Calculated properties

formula & method & specific resistance AR [fΩ m²] \\
\hline
Ru(10$\bar{1}$2) GB & LDA (CP2K, unrelaxed, basis: double-ζ polarised, mesh ang: 28, reach ang: 12, transmission mesh ang: 130) & 0.554 \\
a Σ9(221) grain boundary in Cu & LDA (CP2K, unrelaxed, basis: double-ζ polarised, mesh ang: 28, transmission mesh ang: 130) & 0.252 \\
Σ17(410) grain boundary in Cu with a vacancy at the loose site and substitutional S at the tight site & r²SCAN (our DFT code, on a learned potential's structure) & 0.758 \\
a Σ9(114) grain boundary in Rh with P in hole 2 and B in hole 3 and B for its tight atom & r²SCAN (CP2K, on a learned potential's structure, mesh ang: 28, transmission mesh ang: 130) & 0.732 \\
a (11-24) grain boundary in Ru with C in hole 3 & r²SCAN (CP2K, on a learned potential's structure, transmission mesh ang: 130) & 0.646 \\
Mo Σ19(116) GB with S substituting for Mo at the open site & LDA (CP2K, on a learned potential's structure, mesh ang: 28, transmission mesh ang: 130) & 0.918 \\
second variant of the Σ17(410) grain boundary in copper with oxygen occupying interstice 1 & r²SCAN (CP2K, on a learned potential's structure, mesh ang: 28, transmission mesh ang: 130) & 0.633 \\
Σ11(332) tungsten grain boundary co-doped with boron and nitrogen at interstitial positions 2 and 3 respectively and with silicon substituting on its largest-volume host site & r²SCAN (CP2K, on a learned potential's structure, mesh ang: 28, transmission mesh ang: 130) & 2.091 \\